First-principles data

At the SOGGA level, Cu2Al2SeS3 (C2, #5) (uniaxial [010] strain of +1%) shows an E_strained − E_unstrained of 0.317 meV/atom and a stress along the uniaxial loading direction (positive for tension) of 0.583 GPa.
According to LAK, Hf2AgCu (P4mm) has a computed band-gap energy of 0.00 eV.
At the DFT-r2SCAN level, B4P2AsSb (R3m, #160) shows a ΔE_f of -0.08 eV/atom.
According to SevenNet-l3i5 (machine-learned potential), ordered Mg0.5Zn0.5Zr2 (P4/mmm, #123) has a ΔE_f of -0.07 eV/atom.
At the DFT-PBEsol level, TaNb2SiC4 (P3m1) shows a K_0 of 208 GPa.
According to DFT-r2SCAN, Th2N2Se (P-3m1, #164) (uniaxial [1-100] strain of -2%) has an average strain perpendicular to the loading direction of 0.657 %.
According to LDA+U, BaSrZnMoO6 (F-43m, #216) (remark: without LO-TO splitting) has a highest optical phonon frequency at Γ of 836 cm^-1.
According to DFT-PBEsol, InAl4PAs4 (R3m, #160) (biaxially strained by +3% in the (0001) plane, cell otherwise fixed) has an E_strained − E_unstrained of 21.07 meV/atom and an average in-plane stress (σ_xx + σ_yy)/2 (tensile > 0) of 4.533 GPa.